Calculated properties

compound & system & functional & remark & defect level (+3/+2) above E$_{V}$ of a-InGaZnO$_{4}$ [eV] \\
\hline
an O vacancy with added NH near the interface of amorphous SiO2 on amorphous InGaZnO4 (model 2) & 0.5 Å into the amorphous InGaZnO4 from interface 1 & HISS & one site in one model; a metastable level in HSE06; the passivant doesn't stay bonded at the defect; includes a wider rearrangement of the stack; the same calculation in HSE06 missed its lab check & 1.47 \\